crystal	space group	theory	calculated excess of the least direct gap over the band gap in mBJ [eV]
Na2Mg3C6Cl8	P-3m1	mBJ	0.00